Compound & Space group & Case & Functional & Remark & Result \\
\hline
Ga7AlAs8 & F-43m & La on Al's site, an ordered alloy & DD-RSH-CAM & this charge state isn't settled & distance from the La atom to its nearest neighbour, As (charge +1) 2.79 Å; displacement of the La atom from the lattice site (charge +1) 1.06 Å \\
Al₄Sb₃As & P-43m, #215 & La replacing Al, ordered alloy & DD-RSH-CAM & - & distance from the La atom to its nearest neighbour, As (charge 0) 2.84 Å; displacement of the La atom from the lattice site (charge 0) 1.12 Å \\